Computed values

Q: What does r2SCAN+U give for Li2V3WO8 (space group C2/m)?
A: The E_f is -2.39 eV atom⁻¹.